Task: estimate the r²SCAN result for NaSr3SbO6 (space group No. 167).
Answer: conduction-band Fröhlich electron–phonon coupling constant 2.14, e⁻ polaron binding energy 125 meV, effective mass of the electron polaron 0.62 m₀, Fröhlich polaron coupling constant for holes 5.37, polaronic binding energy of a hole 331 meV and averaged LO-phonon energy ELO 57 meV